Simulation summary

Calculations on a Si atom (in C3H9Si; bonded to 3 C, and to O of the surface) of reacted SiMe3F (split into C3H9Si (on O) and F (on Hf)) on clean monoclinic HfO2(-111) surface (coverage 0.76 × 10¹⁴ cm⁻²) with HSE06 ΔSCF on r²SCAN+rVV10 geometries (remark: its lab check passed, but had no case like this; other products may be lower) yield a Si 2p3/2 core-level binding energy (CLBE, from the surface's pre-adsorption vacuum level, aligned to one measured peak) of 106.12 eV.